rVV10 predicts that trigonal TlSiTe3 (P-31m) has a density of electronic states g(E) within roughly 0.2 eV on either side of the Fermi level of 0.500 states/eV per atom, a G_H of 9.04 GPa, an E_VRH of 24.54 GPa, a second-order elastic constant C11 of 48.28 GPa, a second-order elastic constant C12 of 23.21 GPa and a second-order elastic constant C13 of 18.91 GPa. WC predicts that trigonal Pt2CdGa2 (P-3m1) has a density of electronic states g(E) within roughly 0.2 eV on either side of the Fermi level of 0.355 states/eV per atom. TM predicts that orthorhombic IrB2 (Pmmn) has a density of electronic states g(E) within roughly 0.2 eV on either side of the Fermi level of 0.281 states/eV per atom. DFT-HSE06 gives ScTiN2 (R-3m) a density of electronic states g(E) within roughly 0.2 eV on either side of the Fermi level of 0.248 states/eV per atom and an average Fermi velocity of 7.190 10⁵ m/s. HSE12 gives tetragonal LaScOs (P4/nmm) a density of electronic states g(E) within roughly 0.2 eV on either side of the Fermi level of 0.480 states/eV per atom. DFT (LDA) predicts that tetragonal Fe3CoMn2 (P4/mmm) (pressurized to 10 GPa) has a density of electronic states g(E) within roughly 0.2 eV on either side of the Fermi level of 1.502 states/eV per atom and a maximum local spin moment of 0.000 μB. BEEF-vdW predicts that LaPdZnGe2 (I-4m2) (-2% biaxial strain in the (110) plane) has a density of electronic states g(E) within roughly 0.2 eV on either side of the Fermi level of 0.277 states/eV per atom, a ΔE vs. the undeformed cell of 7.796 meV atom⁻¹ and a half-trace of the in-plane stress tensor (compression negative) of -3.064 GPa. vdW-DF3-opt2 gives tetragonal YCu5Te (P4/mmm) (using the YPd5Te cell parameters) a density of electronic states g(E) within roughly 0.2 eV on either side of the Fermi level of 0.434 states/eV per atom.